First-principles data

At the optB88-vdW//rev-vdW-DF2 level, Co(CH3NC(CH2)NCH3)(Me-amd) adsorbed on Si-terminated CoSi2(111) (Me-amd: N,N'-dimethylacetamidinate) (remark: the same calculation in rev-vdW-DF2 missed its lab check) shows an E_form using solid Co and CH4, NH3 and H2 gases as references of 6.36 eV.
According to r2SCAN + T-matrix and Boltzmann transport, S(C) in 3C-carborundum (charge +2, no free-carrier scattering, 1e20 defects/cm³) (remark: this method missed its lab check on dopants that give free carriers; the defect's scattering is probably a little low; may not be converged in the phonon mesh) has a κ_L at 200 K of 527 W/m·K, a κ_L at 400 K of 233 W/m·K and a κ_L at 600 K of 155 W/m·K.
At the RPBE//rev-vdW-DF2 level, the reaction AlH(N(CH3)2)2* → AlH(N(CH3)2)* + N(CH3)2* on Al-terminated RuAl(100) (remark: this method puts whole depositions too far uphill) shows a reaction energy with each species adsorbed separately of 0.75 eV.
At the PBE0-D3(BJ) on r2SCAN+rVV10 geometries level, one Kr atom in amorphous SiN:H containing 20 at.% hydrogen (modeled as Si44N62H26) (at one cell's bottleneck, in a ring of 8 Si and 8 N atoms, centred 1.32 Å from the nearest atom of the undisturbed glass, closest contact Kr to H 2.33 Å) (remark: not checked against measurements; the glass is a bond-switching model) shows an E_TS − E_gas for permeation (TS: highest point of the easiest path through the glass, gas: free-gas reference state) of 3.34 eV and a percolation barrier for diffusion through the glass, measured from the deepest site of 2.97 eV.
According to r2SCAN+rVV10, an isolated slab with 8 metal-atom layers built from bulk ferroelectric Pca21 HfO2 in the (110) orientation (polar axis c, with 3 HF taken up on each face per 36 Å² cell) (remark: not checked against measurements) has a mean cation–OH bond distance for 3-fold coordinated OH at the surface of 2.26 angstrom, an average q_Bader of surface OH bound to 3 cations of -0.67 e, a mean H2O–cation bond distance for surface H2O with 1 cation neighbour of 2.22 angstrom and an average Bader charge on surface H2O species coordinated to 1 metal atom of 0.06 e.
According to r2SCAN+rVV10//rev-vdW-DF2, the reaction SiOH* → OH* + Si* on Ru/Si-terminated CsCl-type RuSi(110) (remark: not checked against measurements) has a reaction energy with each species adsorbed separately of 1.27 eV.
At the r²SCAN level, an In atom (bonded to 6 O; 2.63 Å from the defect) at interstitial H (charge +1; as a hydroxyl; nearest metals Ga at 2.4 Å, In at 2.6 Å, In at 2.8 Å, Zn at 2.9 Å and Ga at 3.1 Å) in a-InGaZnO4 cooled at a rate of 270 × 10¹² K/s (remark: not checked against measurements; a learned potential made the glass; without the cell's charged background, about 0.2 eV higher per unit of positive charge; with the core hole its sign may differ) shows an initial-state chemical shift of the In 1s binding energy from its mean in the defect-free film of 0.06 eV and an In 1s binding energy shift without final-state effects, relative to the same atom in the absence of the defect of 0.16 eV.
According to r²SCAN, interstitial B in PbZrO3 (Pbam) (remark: this charge state isn't settled) has a nearest-neighbour distance d_NN of B (neighbour: O), charge +3 of 1.38 angstrom, a nearest-neighbour distance d_NN of B (neighbour: O), charge +2 of 1.42 angstrom and a nearest-neighbour distance d_NN of B (neighbour: O), charge -1 of 1.48 angstrom.
According to r2SCAN+rVV10, the reaction [C6H13S]* + HfCl4 → Cl* + [C6H13S]HfCl3* at a full inhibitor layer of hexanethiol (bound by HexSH → C6H13S* + ½ H2; 5.7 per nm²), less one molecule per cell, on clean Ru(0001) surface (1.57 nm² cell) (remark: not checked against measurements; the top may be a constrained point on the way into the layer) has a transition-state energy referenced to the reactants at infinite separation of 0.32 eV.
According to rev-vdW-DF2//r2SCAN+rVV10, MoCl5 adsorbed on a full inhibitor layer of butylamine (bound by BuNH2 → C4H10N* + ½ H2; 6.1 per nm²) on bare W(110) (1.48 nm² cell) (remark: not checked against measurements; the adsorbed precursor is ionized, so this holds only at about one per cell) has a molecular E_ads, negative for exothermic adsorption of -1.31 eV.
At the DD-r2SCAN level, Mn(Si) in β-trisilicon tetranitride (P6_3/m) (net spin 2 μB at charge +1 and 3 μB at charge 0) (remark: such values missed their lab check) shows a vertical emission energy for radiative electron capture at charge state +1 of 5.22 eV, a vertical optical ionization energy, electron to the conduction band, initial charge state 0 of 6.80 eV, an E_em^vert (h⁺ capture, initial q = 0) of 0.15 eV and a vertical optical transition energy for hole ionization at q = +1 of 1.73 eV.
According to r2SCAN-D4//ωB97X-D3(BJ), the gas-phase dissociative electron attachment e⁻ + SiCl2(thf) → SiCl(thf) + Cl⁻ (thf: tetrahydrofuran) (remark: not checked against measurements) has a thermochemical threshold E_th(0 K) of 0.82 eV.
According to ωB97M-V//ωB97X-D3(BJ), the gas-phase dissociative electron attachment e⁻ + SnF4(NHMe2) → SnF3(NHMe2) + F⁻ (remark: not checked against measurements) has a thermochemical threshold E_th(0 K) of 1.44 eV.
According to r²SCAN, an O atom (bonded to 2 In and 1 Ga; 3.73 Å from the defect) at interstitial H (charge -1; as a hydroxyl; nearest metals Ga at 2.5 Å, In at 2.6 Å, In at 2.8 Å, In at 2.9 Å and In at 3.0 Å) in amorphous In-Ga-O with In:Ga = 1:1 (remark: such values missed their lab check; a learned potential made the glass; metals trap two of the electrons, and in HSE06 such forms are almost never as stable as charge +1; includes a lasting rearrangement of the glass) has a ¹⁷O C_Q of 5.14 MHz and an asymmetry η_Q of the quadrupole coupling tensor of 0.03.
At the BEEF-vdW on rev-vdW-DF2 geometries level, an ordered monolayer of the sulfonic acid C10H5F17O3S (R-SO3H → RSO3* + H*, R = 1H,1H,2H,2H-perfluorodecyl, H* on a surface anion) on clean Cu2O(111) surface (remark: not checked against measurements; a non-stoichiometric surface may be more stable; a small difference, which magnifies errors; at one density or more, includes a rearrangement of the surface) shows an incremental reaction energy per added molecule (1.61 → 2.15 nm⁻², negative if exothermic) of -2.6 eV and an incremental reaction energy per added molecule (2.15 → 3.23 nm⁻², negative if exothermic) of -3.6 eV.
According to DD-RSH-CAM, P(O) in B-ditantalum pentoxide (on the 8f site with 2 Ta neighbours at a mean 1.92 Å) (remark: an unsure finite-size correction; this method missed its lab check) has a (7+/5+) thermodynamic transition level above the valence band edge of 3.37 eV and a (7+/5+) thermodynamic transition level below the conduction band edge of 2.28 eV.